Simulation summary

Calculations on a C atom (in C2H3O2; bonded to 2 O and C) of the adsorbed product of the step OH* + AcOH → OAc* + H2O on hydroxylated rutile SnO2(110), with 4.7 terminal OH and 4.7 bridging OH per nm² (coverage 0.78 per nm²) with r2SCAN on r2SCAN+rVV10 geometries (remark: the product may have lower forms) yield a Q_Bader of C (ground state) of 1.65 e, a Bader charge on core-ionised C, counting the hole's positive charge of 0.49 e and an adsorbate's uptake of Bader electrons in response to core ionisation (overstates the charge transfer) of 0.21.